DFT results

Compound; System; Theory; Remark; Activation barrier from reactants adsorbed at infinite separation [eV]
the reaction IrF2* + H* → IrF* + HF* on Ir(211); -; RPBE//rev-vdW-DF2; -; 0.64
reaction Mo((CH3)3CN)2Cl2* + Si(CH3)3* → Mo((CH3)3CN)2Cl* + SiCl(CH3)3* on Mo(110); -; rev-vdW-DF2; this method missed its lab check; 1.98
reaction Ru(tmm)(CO)3* + O* → Ru(tmm)(CO)2* + CO2* on Ru(0001) precovered with 10.1 O per nm²; 1.59 nm² cell, tmm: trimethylenemethane; RPBE//rev-vdW-DF2; "the barrier may be far too high, as the path may not begin at the reactant's lowest pose; the barrier may be too low, as DFT didn't follow the whole path; DFT didn't follow the whole path"; 1.77
acac* + H2O* → Hacac* + OH* on Rh(111); Hacac: acetylacetone (enol), acac: acetylacetonate; rev-vdW-DF2; "this method missed its lab check; the saddle is mainly another motion than the bond's breaking"; 0.28
reaction Ti(N(CH3)2)2(C2H5)Cl* + H* → Ti(N(CH3)2)2Cl* + C2H6* on Al-terminated γ-TiAl(110); -; optB88-vdW//rev-vdW-DF2; the same calculation in rev-vdW-DF2 missed its lab check; 1.13
HCl_ads + O_ads -> OH_ads + Cl_ads on Mo5Si3(110) (Si-terminated); -; rev-vdW-DF2; this method missed its lab check; 0.09